## pristine Ta(110), surface Ta atom (bonded to H and 10 Ta, and to C of the adsorbate; 0.1 Å above the adsorbate-free surface's top heavy atom; one of 3 alike) beside reacted MgCp2 (split into C10H8Mg (on Ta) and 2 × H (on Ta)), θ = 0.81 nm⁻²
r2SCAN ΔSCF on r2SCAN+rVV10 geometries results
remark: its lab check passed, but had no case like this; other products may be lower
Ta 4f7/2 core-level binding energy relative to EF (calibrated against one experimental peak): 22.06 eV
Ta 4f7/2 relative binding energy (substrate line set to zero): 0.49 eV
initial-state contribution to the Ta 4f7/2 core-level shift relative to the substrate peak: 0.54 eV
final-state (screening) contribution to the Ta 4f7/2 binding energy shift from the substrate line: -0.05 eV